## SrLa2TiN4 (space group Cmcm)
r²SCAN results
distance to the next valence band: 0.00 eV

## AlAsS4 (space group I222, No. 23)
r2SCAN+rVV10 results
distance to the next valence band: 0.50 eV

## RhSi3P3 (space group P1)
r²SCAN results
distance to the next valence band: 0.35 eV

## C24H21F2NO3 (space group P1, No. 1)
r2SCAN+rVV10 results
distance to the next valence band: 0.24 eV

## ordered Ca3As1.5P0.5 (space group P21/c, No. 14)
r2SCAN+rVV10 results
distance to the next valence band: 0.00 eV

## PdNa2S2 (space group Cmc21, No. 36)
r²SCAN results
distance to the next valence band: 0.01 eV

## Ru4H3BC12O12 (space group Cm, No. 8)
r2SCAN+rVV10 results
distance to the next valence band: 0.06 eV

## Ba3Al2P4 (space group Pnma)
r2SCAN+rVV10 results
distance to the next valence band: 0.00 eV

## SnInZnCl5 (space group C2/c, No. 15)
r2SCAN+rVV10 results
distance to the next valence band: 0.07 eV

## C11H12Cl3N2O2PS (space group P-1, No. 2)
r2SCAN+rVV10 results
distance to the next valence band: 0.15 eV

## RbCl (space group Pm-3m)
r2SCAN+rVV10 results
distance to the next valence band: 0.00 eV

## YCsP2Se7 (space group C2, No. 5)
r2SCAN+rVV10 results
distance to the next valence band: 0.14 eV

## Sr2DyBiO6 (space group R-3)
r²SCAN results
distance to the next valence band: 0.04 eV

## LiCsSeCl6 (space group P312, No. 149)
r2SCAN+rVV10 results
distance to the next valence band: 0.23 eV

## Sr7GeN6 (space group Pbcn)
r²SCAN results
distance to the next valence band: 0.00 eV

## Sn2MgO5 (space group Cmcm, No. 63)
r²SCAN results
distance to the next valence band: 0.14 eV